{"compound": "α-quartz SiO2", "system": "Si_i defect, net spin 0 μB at charge +4 and 1 μB at charge +3, in a metastable form at charge +3", "method": "HISS", "remark": "one charge is never the lowest (negative U); an unsure charge correction; one vibration describes it poorly; from an extrapolated curve; such values missed their lab check", "Huang-Rhys parameter for charge state +3, from the relaxed geometry of charge state +4": 150}